Computed values

WC gives the tetragonal Ti3TaIn2 (110) surface (P4/mmm) (9.3 Å film) (remark: doubtful: it includes the strain energy of another functional's geometry) an E_surf of 1.85 J/m². PBEsol+SOC gives a (010)-oriented slab of Ir2Pt (about 12 Å thick) a density of states N(E) averaged over approximately EF ± 0.2 eV of 1.094 states/eV per atom.